DFT results

With r2SCAN+rVV10, we obtain for the reaction O-Ti(OMe)3* + H2O → O-Ti(OH)(OMe)2* + MeOH (co-reactant's ligand exchange; following O-H* + Ti(OMe)4 → O-Ti(OMe)3* + MeOH; the grafted Ti is bonded to one O and one OH of the surface) on low-cristobalite SiO2(101) carrying 4.9 single (Q³) SiOH groups per 100 Å² (1.63 nm² cell) a position of the slab's highest filled level on the vacuum scale prior to the reaction step of -6.81 eV, a pre-reaction slab LUMO (vs. vacuum) of -2.48 eV and a change in the slab's outward dipole per supercell on going from the initial surface to the saddle point of 0.26 e Å.

With r2SCAN+rVV10, we obtain for the reaction N-H* + GeMe4 → N-GeMe3* + CH4 (first ligand exchange) on (0001)-oriented beta-Si3N4 with surface concentrations of 6.0 NH2/nm2 and 6.0 NH/nm2 (1.50 nm² cell) a vacuum-referenced highest occupied level of the reacted slab once any volatile product has desorbed of -4.33 eV, a post-reaction slab LUMO (vs. vacuum, any volatile product removed) of -0.62 eV and a shift in the cell's dipole toward the vacuum after the step and purge of any gaseous product, referenced to the pre-step surface of -0.07 e Å.